DFT results

## amorphous SiO2 with 4.1 OH per nm², reaction OH* + PhSH → SPh* + H2O (PhSH = benzenethiol), 1.45 nm² cell, gas at 10 Pa
transition-state theory on r2SCAN+rVV10 results
remark: this method missed its lab check on sticking probabilities; one patch of a glass that a learned potential made; the slab has a lower form
Arrhenius activation energy of the reaction from the adsorbed state at 250 °C: 1.80 eV
log10(ν / s⁻¹) of the reaction out of the adsorbed state at 250 °C: 11.1
base-10 logarithm of the unimolecular rate constant from the adsorbed state in s⁻¹ at 250 °C: -6.3
log10 of the rate constant of the reverse reaction in s⁻¹ at 250 °C: 1.8
base-10 logarithm of the reactive sticking coefficient, 250 °C: -15.8

## low-density a-InGaZnO4 (ρ = 5.24 g/cm³), O atom (bonded to 1 In and 2 Ga; 2.85 Å from the defect) at interstitial H (charge -1; as H on metal; nearest metals Ga at 1.6 Å, Zn at 2.4 Å, Zn at 2.4 Å, Zn at 2.8 Å and In at 3.0 Å)
HSE06 on r2SCAN geometries results
remark: such values missed their lab check; a learned potential made the glass; usually not the lowest form at this charge
C_Q(¹⁷O): 4.42 MHz